formula & space group & functional & remark & energy of mixing from Ga2AlSb3 and Ga2AlAs3 in the Cm structure [meV/atom] \\
\hline
Ga$_2$AlSb$_2$As & #8 & r2SCAN & doubtful: it includes the strain energy of another functional's geometry & 21.46 \\
Ga$_2$AlSbAs$_2$ & #8 & PBEsol & - & 17.46 \\